Calculated properties

Within LAK ΔSCF on r²SCAN geometries, an Al atom (bonded to 4 O at 1.75 to 1.88 Å and 1 H at 1.80 Å; bonded to the added H; 2.8 Å into the amorphous Al2O3 from the electrode's outer plane) at H on O's site (1.5 Å into the amorphous Al2O3 from the electrode's outer plane) in a stack of W(110)/a-Al₂O₃/W(110) (+6.2 O/nm²) (remark: atoms' shifts narrowly missed their lab check; one small model of the interface; the stack has a lower, rebuilt form; includes a wider rearrangement of the stack; atoms move off their sites; the oxide's binding energies are probably too high) is found to have a Fermi-level-referenced Al 2p binding energy (calibrated with one measured line) of 74.76 eV.
An Al atom (bonded to 3 O at 1.85 to 1.90 Å and 1 Ta at 2.71 Å; 2.4 Å into the amorphous Al2O3 from the electrode's outer plane) in a stack of TaN(001)/a-Al₂O₃/TaN(001) stack was studied in r²SCAN ΔSCF (remark: atoms' shifts narrowly missed their lab check; one small model of the interface; the stack has a lower, rebuilt form; the oxide's binding energies are probably too high), where its Fermi-level-referenced Al 2p binding energy (calibrated with one measured line) equals 74.72 eV.
Within PBEsol ΔSCF on r²SCAN geometries, the mean line of the regular Al atoms 3 to 5.5 Å from the metal in the amorphous Al2O3 in a stack of amorphous Al₂O₃ MIM capacitor with Mo(110) electrodes (remark: one small model of the interface; the stack has a lower, rebuilt form; the oxide's binding energies are probably too high) is found to have a Fermi-level-referenced Al 2p binding energy (calibrated with one measured line) of 75.22 eV.
Within r²SCAN ΔSCF, an added Al atom (bonded to 1 O at 1.79 Å and 4 N at 2.09 to 2.15 Å; 0.3 Å outside the electrode's outer plane) at Al on Ti's site (0.3 Å outside the electrode's outer plane) in a stack of amorphous Ta₂O₅ layer between (001)-oriented TiN electrodes with an additional 5.2 oxygen atoms per square nanometre (remark: atoms' shifts narrowly missed their lab check; one small model of the interface; the oxide's binding energies are probably too high) is found to have a Fermi-level-referenced Al 2p binding energy (calibrated with one measured line) of 74.47 eV.
Within r²SCAN ΔSCF on HSE06 geometries, an added Al atom (bonded to 3 N at 1.85 to 1.91 Å; 2.1 Å into the amorphous Si3N4 from the interface) at a Si dangling bond (backed by three N) with Al in place of the Si (charge -3; spin moment 1 μB; 2.1 Å into the amorphous Si3N4 from the interface) in a stack of SiO₂/Si₃N₄ stack (remark: atoms' shifts narrowly missed their lab check; one small model of the interface; the mean of any spin-split line; includes a move of the unpaired electrons, which photoemission may not show) is found to have an Al 2p peak position (binding energy, amorphous Si₃N₄ VBM at zero, calibrated to one experimental peak) of 70.28 eV.
Within r²SCAN ΔSCF on HSE06 geometries, an added Al atom (bonded to 1 O at 1.70 Å, 1 Si at 2.37 Å and 1 Ge at 2.39 Å; 0.7 Å into the Si0.75Ge0.25 from the Si0.75Ge0.25/SiO2 interface at the channel's upper face) at a Si dangling bond (backed by one Ge, one O and one Si) with Al in place of the Si (charge 0; 0.7 Å into the Si0.75Ge0.25 from the Si0.75Ge0.25/SiO2 interface at the channel's upper face) in a stack of HfO₂/SiO₂ on Si₀.₇₅Ge₀.₂₅(001) pseudomorphically strained to Si (remark: atoms' shifts narrowly missed their lab check; one small model of the interface; the alloy is an ordered stand-in) is found to have an Al 2p BE referenced to the Si₀.₇₅Ge₀.₂₅ VBM (calibrated to a single experimental peak) of 73.58 eV.